First-principles data

| Compound | Space group | System | Method | Remark | Result |
|---|---|---|---|---|---|
| Mg1 Sr5 Zn2 | Fmmm | La atom occupying a Sr lattice site (LaSr) (9-fold site), 1 in 20 | HSE06 hybrid DFT | - | near-Fermi-level density of states (DOS, window half-width ≈ 0.4 eV) 0.942 states/eV per atom |
| Rh3 Sn4 | - | thin (100)-oriented layer, about 12 Å thick, with Cu for the outermost Rh | WC | - | near-Fermi-level density of states (DOS, window half-width ≈ 0.2 eV) 0.597 states/eV per atom |
| Nb5 P8 Ta3 | Amm2 | - | r2SCAN meta-GGA | - | lattice constant a 3.331 Å; cell parameter along the b axis 6.660 Å; length of lattice vector c 22.94 Å |
| Co1 Fe1 Pt2 | I4/mmm | neutral B interstitial defect (Bᵢ), 32-atom cell | SOGGA11 | - | near-Fermi-level density of states (DOS, window half-width ≈ 0.4 eV) 0.974 states/eV per atom; spin polarisation of the electronic states near the Fermi level -48.20 %; total magnetization of the cell 42.22 μ_B; largest single-site spin moment (m_max) 2.976 μ_B |
| Au2 Co1 Cu1 Sn4(112̄0) surface | P3m1 | 4.1 Å film | GGA-PBEsol | - | electron work function 4.28 eV |
| Mn3 Ta1 | P3m1 | neutral Ta monovacancy (VTa) (next to 12 Mn and 4 Ta), 36-atom cell | SOGGA | not the ground state; doubtful: the cells may be in different spin or electronic states, so their differences needn't come from the stated change | near-Fermi-level density of states (DOS, window half-width ≈ 0.4 eV) 1.391 states/eV per atom; spin polarisation of the electronic states near the Fermi level 1.84 %; total magnetization of the cell 14.86 μ_B |
| Al1 Ga4 Ni5(101) surface | P4/mmm | 8.5 Å film | r2SCAN meta-GGA | - | mean nearest-neighbor separation 2.420 Å; slab thickness d between the centres of the outermost atoms 7.753 Å; smallest interatomic separation 2.353 Å |
| NiAu2In | P4/mmm | - | r2SCAN+rVV10 | - | near-Fermi-level density of states (DOS, window half-width ≈ 0.4 eV) 0.443 states/eV per atom |
| Ga1 Pd2 Sb1 Ti2 | I4̄2d | - | r2SCAN meta-GGA | - | lattice constant a 6.071 Å; length of lattice vector c 12.10 Å |
| F6 Sb1 Tl1(100) surface | C2/m | 3.8 Å film | HSE06 hybrid DFT | - | electron affinity 3.48 eV |
| C49 HfSi2 | Cmcm | - | TM | - | near-Fermi-level density of states (DOS, window half-width ≈ 0.4 eV) 0.270 states/eV per atom |
| Mg6ZnAl | C2/m | neutral Zn interstitial, 32-atom cell | SCAN | - | near-Fermi-level density of states (DOS, window half-width ≈ 0.4 eV) 0.369 states/eV per atom |
| Pt2 S8 Sn1 Zr1 | P3̄m1 | neutral Sn antisite on the S site (SnS) (site 2 of 4), 36-atom cell | rev-vdW-DF2 | doubtful | total magnetization of the cell 0.106 μ_B; largest single-site spin moment (m_max) 0.013 μ_B |
| Ag2 I4 K1 Li1 | I222 | - | HSE06 hybrid DFT | - | calculated VBM–CBM gap 2.65 eV |
| Al2 Br3 P3 Si2 | P31m | isolated sheet, 4 layers | HSE06+D3 | - | calculated VBM–CBM gap 2.50 eV |
| Fe8Co | I4/mmm | (110) surface, 11.9 Å film | MEAM (force field) | - | surface energy γ 2.37 J m⁻² |
| Fe1 Mo1 Ni1 Rh1(100) surface | I4̄m2 | 9.1 Å film | r2SCAN meta-GGA | doubtful | calculated VBM–CBM gap 0.00 eV |
| chalcopyrite CuGaTe₂ | I4̄2d | Pb atom occupying a Ga lattice site (PbGa), 1 in 8 | HSE06 hybrid DFT | doubtful: it includes the strain energy of another functional's geometry | substitutional energy 1.38 eV |
| As2 S1 Sc3 | P3̄m1 | - | GGA-PBEsol | - | near-Fermi-level density of states (DOS, window half-width ≈ 0.2 eV) 0.297 states/eV per atom; VRH shear modulus G 63.55 GPa; E_VRH 156.2 GPa; c11 175.1 GPa; c12 48.23 GPa; c13 64.81 GPa |
| Cr1 In1 S3 | - | isolated sheet | MS0 | - | calculated largest gap near EF 2.022 eV; calculated energy separation between the highest filled and lowest empty states 2.022 eV |
| double perovskite La₂NiPtO₆(010) surface | - | 5.7 Å film | r2SCAN meta-GGA | - | E_vac − E_VBM 5.21 eV |
| BaSi4O9 | P-6c2 | Au substituting for Si (6-fold site), 1 in 8 | HSE06+SOC | - | calculated largest gap near EF 2.319 eV; calculated energy separation between the highest filled and lowest empty states 2.244 eV; total magnetization of the cell 0.975 μ_B; largest single-site spin moment (m_max) 0.427 μ_B; maximum absolute m_orb over all atomic sites 0.149 μ_B |
| LaZnGe | I-4m2 | - | HSE06 hybrid DFT | - | volume per atom 23.3 Å3/atom |
| Al1 Cu2 In1 Te4 | I4̄ | - | r2SCAN+D4 | - | formation enthalpy -0.37 eV atom⁻¹ |